Simulation summary

VAgRb2Te2Se2 in Fdd2, No. 43 by r2SCAN+rVV10 => V/N 33.5 A^3/atom
IrVO4 in Cmcm by hybrid DFT (HSE06) => calculated direct band gap 2.04 eV, calculated density 6.90 g cm⁻³, E_hull (compound itself excluded from the hull) 17 meV per atom
RuTi3O8 in Immm, No. 71 by DFT (r2SCAN) => calculated density 4.91 g cm⁻³, E_hull (compound itself excluded from the hull) 46 meV per atom, cohesive energy E_c 6.34 eV per atom, N(E_F) 0.05 per eV per atom
Sc2AsS(001) slab in I41/amd, No. 141 by RPBE => E_ads(N) from RPBE 0.61 eV
Cd3SiO4F2 in Cmc21, No. 36 by hybrid DFT (HSE06) => V/N 12.7 A^3/atom
Ti8N9 in I4/mmm, No. 139 by DFT (r2SCAN) => V/N 9.8 A^3/atom
Fe3VB4 in P21/m, No. 11 by DFT (r2SCAN) => formation energy -0.41 eV per atom
BeCN2 in Cmc21, No. 36 by DFT (r2SCAN) => formation energy -0.60 eV per atom